First-principles data

Within GGA-PBEsol, V$_{2}$CuPtPd$_{12}$ (I4/mmm) is found to have a mean density of states in a window of roughly ±0.4 eV centred on E$_{F}$ of 1.008 states/eV per atom.
An In-for-Al substitution in MoCo$_{3}$Al$_{2}$ (P4/mmm) (12.5% In-doped) was studied in r2SCAN+rVV10, where its mean density of states in a window of roughly ±0.4 eV centred on E$_{F}$ equals 0.547 states/eV per atom.